Calculated properties

Rb4Mg4BiAs3 (space group I4mm) by optB88-vdW (remark: doubtful: it includes the strain energy of another functional's geometry) -> ΔH_f -0.76 eV per atom
Sr₄Sb₂N (space group I4/mmm) by r²SCAN+SOC (remark: doubtful: it includes the strain energy of another functional's geometry) -> ΔH_f -1.11 eV per atom
Rb₄AlIn₃Bi₄H₄ (space group P3m1) by r²SCAN -> ΔH_f -0.35 eV per atom
CaMg3La2Pt4 (space group C222) by revTPSS (remark: doubtful: it includes the strain energy of another functional's geometry) -> ΔH_f -0.72 eV per atom
VMnAl₂ (space group F4̄3m) by SevenNet-0 (machine-learned potential) -> ΔH_f -0.24 eV per atom
La₅As₄S (space group I4/mmm) by r²SCAN -> ΔH_f -1.99 eV per atom
YSc3Ru6Ni2 (space group R3m) by r²SCAN -> ΔH_f -0.41 eV per atom
Ca₃SnSe₄ (space group P4/mmm) by r²SCAN -> ΔH_f -1.84 eV per atom